Simulation summary

Ga4Al4Se7S [P3m1], +3% biaxial strain in the (0001) plane by HSE06+D3 => a-axis length 3.837 angstrom, cell parameter along the c axis 32.38 angstrom, density 3.907 g/cm³, average nearest-neighbor distance ⟨d_NN⟩ 2.465 angstrom, shortest Ga–neighbor distance in the first coordination shell 2.406 angstrom, maximum distance from Ga to its first-shell neighbors 2.496 angstrom
Au1 Pd5 Sn3 [P63/mcm, #193], at 7.5 GPa by r2SCAN => a-axis length 7.846 angstrom, cell parameter along the c axis 5.535 angstrom, density 12.21 g/cm³, average nearest-neighbor distance ⟨d_NN⟩ 2.653 angstrom, shortest Pd–neighbor distance in the first coordination shell 2.598 angstrom, maximum distance from Pd to its first-shell neighbors 3.072 angstrom